At the HSE06 level, tetragonal Sr2ScSbO6 (I4/m, no. 87) shows a calculated direct gap Eg,dir of 5.654 eV.

At the ωB97X level, trigonal Sc2Tl2SSe3 (P3m1, no. 156) shows a calculated direct gap Eg,dir of 6.505 eV.